Simulation summary

Within HISS, a Si dangling bond (backed by two Si and one O) with As in place of the Si near the interface of HfO2 on Si(001) (0.6 Å into the Si from interface 2, the lower (001) face of Si against HfO2) (remark: one site in one model; shallow levels aren't counted) is found to have a stable charge across the gap of Si of 0.00 e.
Within harmonic transition-state theory on optB88-vdW//rev-vdW-DF2, the reaction Ir(C2H4)2(Cp)* → Ir(C2H4)2* + (Cp)* on Ir(211) precovered with 7.7 NH per nm² (surface cell area 1.82 nm²) (remark: the same calculation in rev-vdW-DF2 missed its lab check on clean surfaces' barriers; may be too fast, as any rise to the separated fragments isn't counted) is found to have a log10 of the reaction probability per collision from the gas (300 °C, if the layer doesn't block it) of -1.5.
Within ωB97M-V//ωB97X-D3(BJ) (ωB97X-V for some structures), the reactant complex of the gas-phase oxidative addition Ru(PhEt) + SiHCl3 → RuH(SiCl3)(PhEt) (triplet; PhEt: ethylbenzene) (remark: not checked against measurements) is found to have an enthalpy at 298 K relative to the separated reactants of -20.0 kJ/mol.
a single Pt adatom on bare wurtzite ZnO(10-10) was studied in transition-state theory on rev-vdW-DF2 with r2SCAN+rVV10's prefactor (remark: the same calculation in r2SCAN+rVV10 missed its lab check on barriers; the adatom is metastable, as it's lower once it enters or rearranges the surface), where its rate per path of hopping in the second easiest direction (25 °C) equals 2.4e-10 s⁻¹, its rate per path of hopping in the second easiest direction (100 °C) equals 6.3e-06 s⁻¹, its rate per path of hopping in the second easiest direction (250 °C) equals 0.69 s⁻¹ and its rate per path of hopping in the second easiest direction (400 °C) equals 430 s⁻¹.
The magnesium–carbon complex (Mg_Al–C_N) in aluminium nitride (-1 charge state, S = 1/2, near-C3v symmetry) was studied in HSE06, where its net spin on all the Al atoms equals 0.05 electrons, its net spin on all the C atoms equals 0.68 electrons, its net spin on all the Mg atoms equals 0.08 electrons and its net spin on all the N atoms equals 0.19 electrons.
Within r2SCAN+rVV10//rev-vdW-DF2, the sublimation Bi2(Et)4(s) → Bi2(Et)4(g) (molecular crystal, space group P21/c, 2 formula units per primitive cell) (remark: the same calculation in rev-vdW-DF2 missed its lab check on differences between like compounds) is found to have a static sublimation energy (no vibrations) of 106.5 kJ/mol and a sublimation enthalpy at 298 K of 102.8 kJ/mol.
Within PBEsol, Co migration by the interstitial mechanism in cubic BAs [F-43m] (path: the lowest for long-range travel, charge +1) (remark: not checked against measurements) is found to have a migration barrier of 1.77 eV, a migration volume (positive if pressure raises the barrier) of 3.3 Å³, a slope of the migration barrier with tensile biaxial strain in the (001) plane (minimum over orientations) of -68 meV/%, a slope of the migration barrier with tensile biaxial strain in the (001) plane (maximum over orientations) of -31 meV/%, a slope of the migration barrier with tensile strain under uniaxial stress along [110] (minimum over orientations) of -42 meV/% and a slope of the migration barrier with tensile strain under uniaxial stress along [110] (maximum over orientations) of 12 meV/%.
The etch step (*NH)(*O)Si(OH)2 + H2O(g) + H2O(g) → (*NH)Si(OH)3 + *OH + H2O(g) (H2O breaking the Si-O back bond, with a second H2O as the proton's relay; once the site has reacted with 1 H2O) on amorphous Si₂N₂O surface with 1.7 NH₂/nm², 3.4 OH/nm² and 3.4 NH/nm² (Si site, reactant r(Si-O) = 1.62, 1.63, 1.66 Å and r(Si-N) = 1.71 Å, rupture of the 1.66 Å bond, A_cell = 1.18 nm²) was studied in RPBE//r2SCAN+rVV10 (remark: r2SCAN+rVV10 missed its lab check on barriers; a higher saddle may lie on the way; its edge-sharing tetrahedra may be unusually reactive; one patch of a glass that a learned potential made; one site of one small amorphous model; the saddle covers only a later part of the step; the saddle covers only part of the step; the surface is metastable, as it has a lower form), where its reverse barrier (from the adsorbed products) equals 1.26 eV.
Within HSE06, W on La's site in rhombohedral LaAlO3 [R-3c] is found to have a zero phonon line (hole capture at charge 0) of 3.91 eV, a relaxation energy (hole capture at charge 0) of 0.95 eV, a mean phonon energy (hole capture at charge 0) of 65 meV, a lower bound on the Huang Rhys factor (hole capture at charge 0) of 14.7, a classical barrier to nonradiative capture (hole capture at charge 0) of 2.31 eV and an emission peak if radiative (hole capture at charge 0) of 2.96 eV.
Within r2SCAN, an O atom (bonded to 2 In and 1 Ga; to 3 In and 1 Ga without the defect; 3.96 Å from the defect) at an O vacancy holding one H (charge -1; as H on metal; the missing O was bonded to 1 In and 2 Ga; nearest metals Ga at 1.5 Å, In at 1.6 Å, Ga at 2.3 Å, Ga at 3.3 Å and In at 3.4 Å) in amorphous In-Ga-O with In:Ga = 1:2 (remark: such values missed their lab check; a learned potential made the glass; metals trap two of the electrons, and in HSE06 such forms are almost never as stable as charge +1; the sign means little, as η is near 1) is found to have a quadrupole coupling C_Q of ¹⁷O of 3.46 MHz and a field-gradient asymmetry η of 0.90.
Within r2SCAN+rVV10, the band of the twist of NH2 bonded to Hf and Si (mixed with the rock of NH2 bonded to Hf and Si; the lower in wavenumber of 2 such; one mode per cell) at the reacting site before the step N-HfCl(NH2)2* + NH3 → N-Hf(NH2)3* + HCl (earlier: HfCl4 binds at N-H and loses Cl as HCl, then NH3 replaces the grafted group's Cl with NH2, releasing HCl (twice)) on (0001) surface of β-Si₃N₄ bearing 6.0 NH₂ and 6.0 NH per square nanometer (cell area 1.5 nm²) is found to have a share of the named motion in the band of 69 %.
the reactant-side complex (gas-phase ligand exchange, IrCl₃ + Al(C₂H₅)₃ → Ir(C₂H₅)Cl₂ + Al(C₂H₅)₂Cl) (2S+1 = 3) was studied in ωB97M-V//ωB97X-D3(BJ) (remark: not checked against measurements; strong spin-orbit coupling is left out), where its enthalpy at 298 K relative to the separated reactants equals -104.7 kJ/mol.
Within rev-vdW-DF2, the band of the O-H stretch of OH bonded to Hf (the 3rd highest in wavenumber of 3 such; one mode per cell) at the reacting site before the step Hf-O-H* + TiCl4 → Hf-O-TiCl3* + HCl (earlier: HfCl4 binds at O-H and loses Cl as HCl, then H2O replaces the grafted group's Cl with OH, releasing HCl (three times)) on (101)-oriented alpha-cristobalite SiO₂ with 4.9 Q3 Si-OH surface sites per nm² (cell area 1.6 nm²) (remark: not checked against measurements) is found to have an infrared intensity (per cell, field normal to the surface) of 18 km/mol.
Within PBEsol on HSE06 geometries, the chlorine–calcium complex (Cl_O–Ca_Zr) in baddeleyite (zirconium(IV) oxide) (charge 0, spin 1/2, on the O site with 3 Zr at a mean 2.09 Å, about C1 symmetry, nucleus: Cl with 3 O at 2.43 to 2.68 Å, 3 Zr at 2.48 to 2.87 Å and 1 Ca at 2.59 Å, part of the defect, 2.43 Å from the atom with the most spin) (remark: this charge is never the stable one) is found to have a quadrupole coupling eQVzz/h of ³⁵Cl of 14.5 MHz and a net spin on the atom (in its Voronoi cell) of 0.171 electrons.
Antimony at the cadmium position in cadmium(II) telluride (net spin moment: 0 μB for charge +1, 1 μB for charge 0) was studied in HSE06 (remark: one vibration describes it poorly; such values missed their lab check), where its Huang Rhys factor (charge +1, from the geometry of charge 0) equals 83, its effective phonon energy (charge +1, along the +1/0 configuration coordinate) equals 9 meV, its effective phonon energy (charge 0, along the +1/0 configuration coordinate) equals 6 meV and its emission width at 0 K (hole capture at charge 0) equals 0.14 eV.
the reaction CoCp2* → Co(cyclo[CCHCHCHCH])(Cp)* + H* on Co/Si-terminated CoSi(100) precovered with 6.4 Cl per nm² (surface cell area 1.56 nm²) was studied in rev-vdW-DF2 (remark: this method missed its lab check on clean surfaces' barriers; any barrier to entering the layer is left out), where its energy of the transition state relative to the gas-phase reactant equals -1.47 eV.
Within rev-vdW-DF2, the band of the symmetric Si-Cl stretch of Cl bonded to Si (mixed with the Si-Si stretch of Si bonded to three Cl and Si; the highest in wavenumber of 3 such; one mode per cell) at the reacting site before the step O-H* + O-Si(SiCl3)Cl2* → (O)2Si(SiCl3)Cl* + HCl (earlier: Si2Cl6 binds at O-H and loses Cl as HCl; SiCl3 = trichlorosilyl) on a-InGaZnO₄ with 6.9 surface OH sites per nm² (cell area 1.2 nm²) (remark: one small patch, and a learned potential made the glass) is found to have a mean length of the stretching bonds of 2.067 Å.
Within harmonic transition-state theory on optB88-vdW//rev-vdW-DF2, the reaction SiH3N(CH3)2* → SiH2N(CH3)2* + H* on Si-terminated Mo3Si(110) precovered with 3.7 PF3 per nm² (1.35 nm² cell) (remark: the same calculation in rev-vdW-DF2 missed its lab check on clean surfaces' barriers; the layer rearranges into a higher form than its reference, and a lower one may exist; may be too fast, as any rise to the separated fragments isn't counted) is found to have a log10 of the forward rate constant in s⁻¹ (200 °C) of 12.3, a log10 of the forward rate constant in s⁻¹ (300 °C) of 12.5, a log10 of the forward rate constant in s⁻¹ (400 °C) of 12.6 and a log10 of the reaction probability per collision from the gas (300 °C, if the layer doesn't block it) of 0.0.
the reaction SiH3CH3* → SiH2CH3* + H* on Si-terminated TaSi2(10-12) precovered with 9.2 Cl per nm² (1.53 nm² cell) was studied in rev-vdW-DF2 (remark: the layer has a lower arrangement that the search missed; the surface itself rearranges; the layer rearranges into a higher form than its reference, and a lower one may exist; may include a further rebuilding of the surface; the layer is metastable), where its Si-H distance in the transition state (breaking bond) equals 1.97 Å, its magnitude of the transition state's imaginary frequency (rigid slab) equals 125 cm-1, its net Bader charge on the adsorbate in the transition state equals -0.19 e and its zero-point correction to the forward barrier equals -0.01 eV.
Within r2SCAN molecular dynamics, one impact of a neutral 25 eV Ar atom on initially bare Si(100), with buckled dimers (p(2×2)), after adding 13.5 F per nm² (incident along the normal, aimed at a point 0.1 Å from the highest atom, which is F, on a line that passes 0.10 Å from F 1.0 Å above the top and 1.01 Å from Si 0.2 Å below the top, slab at 0 K, depths below the host's highest atom, negative above it) (remark: one trajectory, not a mean) is found to have a kinetic energy of the slab (at 97.8 fs) of 9.79 eV, a kinetic energy of the slab (at 176.2 fs) of 5.79 eV, a kinetic energy of the slab (at 251.2 fs) of 5.73 eV, a kinetic energy of the slab (at 281.2 fs) of 6.48 eV, a kinetic energy of the slab (at 341.2 fs) of 3.65 eV and a kinetic energy of the slab (at 383.2 fs) of 3.63 eV.
Titanium at the hafnium position in ferroelectric orthorhombic hafnium(IV) oxide (charge +2, spin 1, about C1 symmetry, nucleus: Hf with 7 O at 2.10 to 2.22 Å, 3.26 Å from the atom with the most spin) was studied in PBEsol on HSE06 geometries (remark: hardly checked against measurements for such a metal; a lower, rearranged state exists; the electron may be partly the host's own; the isotropic part lacks core polarization), where its isotropic ¹⁷⁷Hf hyperfine coupling a equals -6.01 MHz and its axial ¹⁷⁷Hf hyperfine coupling b (A∥ = a + 2b) equals -0.26 MHz.
Within harmonic transition-state theory on r2SCAN+rVV10//rev-vdW-DF2, the reaction Ni(iPr-amd)2* → Ni(iPr-amd)* + iPr-amd* on Al/Ni-terminated NiAl(110) precovered with 0.6 iPr-amd per nm² (1.64 nm² cell, iPr-amd: N,N'-diisopropylacetamidinate) (remark: the same calculation in rev-vdW-DF2 missed its lab check on clean surfaces' barriers; the layer rearranges into a higher form than its reference, and a lower one may exist; the barrier may be far too high, as the path may not begin at the reactant's lowest pose; the barrier may be far too high, as the top wasn't joined to the reactant; no saddle, as the path falls straight to the products; may be too fast, as any rise to the separated fragments isn't counted) is found to have a log10 of the forward rate constant in s⁻¹ (200 °C) of 3.3, a log10 of the forward rate constant in s⁻¹ (300 °C) of 4.8 and a log10 of the forward rate constant in s⁻¹ (400 °C) of 5.9.
An O atom (bonded to 1 Ga and 3 Zn; 3.50 Å from the defect) at an O vacancy (charge 0; the missing O was bonded to 4 Zn; nearest metals Zn at 1.4 Å, Zn at 1.4 Å, Zn at 1.7 Å, Zn at 3.1 Å and Zn at 3.4 Å) in amorphous Ga-Zn oxide (Ga:Zn = 1:2) was studied in r2SCAN (remark: not checked against measurements; a learned potential made the glass; with the core hole its sign may differ), where its initial-state O 1s binding-energy shift (relative to its element's mean in the defect-free film) equals 0.00 eV and its initial-state O 1s binding-energy shift (relative to the same atom without the defect) equals -0.11 eV.
Al on Zr's site next to a vacancy of O in HfZrO4 [Pc] (polar orthorhombic phase, Hf and Zr in alternate (001) planes, charge 0, spin 1/2, on the O site with 2 Hf and 2 Zr at a mean 2.19 Å, about C1 symmetry, nucleus: Zr with 6 O at 2.04 to 2.24 Å, with the most spin) was studied in HSE06 (remark: hardly checked against measurements for such a metal; the orbital term is left out, and may be large; the isotropic part lacks core polarization), where its axial ⁹¹Zr hyperfine coupling b (A∥ = a + 2b) equals -13.4 MHz.